Compound  Symmetry  Case  Functional  Remark  Mean electron mass [electron masses]  experiment
rock-salt MgS  Fm-3m  +2% biaxial strain in the (001) plane, other dimensions held  DFT (PBE)  -  0.34  -
Al2BN3  P3m1  at 8 GPa  DFT (PBE)  doubtful  0.56  -
GeSi₆C₇  R3m, no. 160  -  GFN1-xTB (tight binding)  -  0.69  -
W2Se3Te  P-3m1  -  PBE+D3(BJ)  -  0.49  -
ordered inverse spinel Mg₂TiO₄  -  ε_biax = -4.5% in the (001) plane  r2SCAN meta-GGA  -  2.65  -
matlockite PbFCl  -  external pressure of 6 GPa  AM05  -  0.39  -
ZnGeO₂  P4mm, no. 99  in the unit cell of SnGeO₂  DFT-LDA  -  0.68  -
GeSi₂C₃  P6₃mc, no. 186  ε_biax = -2.4% in the (112̄0) plane  GLLB-SC  -  0.43  -
Bi₂SeTe₂  -  nanosheet, in-plane uniaxial ε = +2%, ⊥ shortest lattice translation  r2SCAN meta-GGA  -  0.12  -
Si₂CO₆  C2, no. 5  uniaxially strained by +2.4% along [010], zero transverse strain  PBE+D3  -  0.55  -
ordered W₀.₅Mo₀.₅S₀.₂₅Se₁.₇₅  Pm, no. 6  -  GFN1-xTB (tight binding)  doubtful: it relaxed to a cell whose proportions differ from the given one's by over 8%  0.79  -
LaBiAl₂O₆  R32, no. 155  ε_biax = +1.5% in the (0001) plane  DFT (PBE)  -  0.33  -
chalcopyrite MgSiAs2  I-42d  -  DFT (PBEsol)  -  0.35  -
AlTaO₄  Cmc2₁, no. 36  ε_biax = +2.25% in the (001) plane  DFT (PBE)  doubtful  2.37  -
K₂HF  P4/mmm, no. 123  -  DFT (PBE)  doubtful  0.75  -
HfSn2GeO8  Cmm2  -  DFT-LDA  -  0.29  -
ordered Ge₀.₅Si₀.₅O₂  P2, no. 3  -  DFT-LDA  -  0.63  -
Ba₂ZrSnO₆  Fm3̄m, no. 225  uniaxial strain ε = +0.75% along [111]  DFT (PBE)  -  0.46  -
pyrite-type SnO₂  Pa3̄, no. 205  external pressure of 4 GPa  PBEsol+D3  -  0.11  SnO2 (P42/mnm) at ambient pressure: electron mass 0.3 m_e (density-of-states)
InAlO3  R3m  -  DFT (PBEsol)  -  0.26  -
Al₂O₃  R3̄, no. 148  -  r2SCAN meta-GGA  -  0.40  -
cubic perovskite PbSnO₃  -  -  BLYP  -  0.23  -
Na₄PbO₃  Cc, no. 9  -  r2SCAN meta-GGA  -  1.54  -
K₂PO₃F  Pnma, no. 62  uniaxial strain ε = +2.4% along [100]  r2SCAN meta-GGA  -  0.53  -
Si2CGe  I-42d  +2% biaxial strain in the (001) plane, other dimensions held  DFT-LDA  -  0.24  -
ordered Sn₀.₅Si₀.₅O₂  P2₁/c, no. 14  -  r2SCAN meta-GGA  -  0.28  -
ordered W₀.₅Mo₀.₅O₃  Pm, no. 6  -  rVV10  doubtful  0.85  -
ScIn₂AlO₆  R3, no. 146  uniaxial strain ε = +2% along [0001]  RPBE  -  0.33  -
Sr2GaTaO6  I4/m  +1% biaxial strain in the (001) plane  mBJ  -  1.67  -
ordered Cd₀.₅Zn₀.₅WO₄  P2, no. 3  ε_biax = +3% in the (010) plane  DFT (PBEsol)  -  1.94  -
ordered Ga₀.₅Al₀.₅N  R3̄m, no. 166  external pressure of 12 GPa  r2SCAN+rVV10  -  0.34  -
HfSi₃C₄  P3m1, no. 156  external pressure of 5 GPa  GFN1-xTB (tight binding)  doubtful  3.21  -